{"formula": "Mo2NbTa4", "sg": "No. 65", "xc": "rev-vdW-DF2", "remark": "doubtful: it includes the strain energy of another functional's geometry", "energy of mixing from Ta4Nb3 and Ta4Mo3 in the P6/mmm structure [meV/atom]": -1.574}